An N atom (bonded to 2 C and Si, and to Si of the surface) of intact adsorbed SiH3(NMe2) on bare NiSi(010), in the setting Pnma, whose b is the shortest axis (coverage 0.89 per nm²) was studied in PBEsol ΔSCF on r²SCAN+rVV10 geometries (remark: not checked against measurements; the thin slab distorts; the surface is metastable, as it has a lower form), where its core-level N 1s binding-energy shift (relative to N bonded to 2 C and Si in gaseous SiH3(NMe2), after adding the adsorbate-free surface's work function) equals 0.43 eV.
An N atom (in NH2; bonded to 2 H, and to 2 Ga of the surface) of the adsorbed product of the step NH3 → NH2* + H* (NH3 dissociates at a bond to H) on pristine GaN (10-10) facet (coverage 1.01 per nm²) was studied in r²SCAN ΔSCF on r²SCAN+rVV10 geometries (remark: not checked against measurements; the product may have lower forms), where its ΔBE(N 1s) vs. gas-phase NH3 (reference N bonded to 3 H) equals -1.90 eV, its N 1s binding-energy shift excluding final-state relaxation, relative to N coordinated to 3 H in gaseous NH3 equals 1.41 eV and its final-state component ΔE_final of the N 1s shift from N bonded to 3 H in NH3 gas equals -3.31 eV.